Simulation summary

[PBEsol ΔSCF on HSE06 geometries] atomistic model 2 of SiO₂ on the (001) surface of silicon, Si atom (bonded to 3 Si at 2.35 to 2.39 Å; 0.0 Å from the defect's centre; 0.9 Å into the Si from the interface) at a Si dangling bond (backed by three Si, a centre of the Pb family) (charge -1; 0.9 Å into the Si from the interface) in a stack (remark: atoms' shifts narrowly missed their lab check; one small model of the interface; the frozen core made Si's shifts 12% too large in test molecules): Si 2p CLS vs. the average BE inside defect-free Si = -1.29 eV, initial-state Si 2p CLS vs. the mean line of the defect-free Si interior = -1.23 eV, Si 2p final-state shift, referenced to the mean peak position in the interior of the pristine Si = -0.06 eV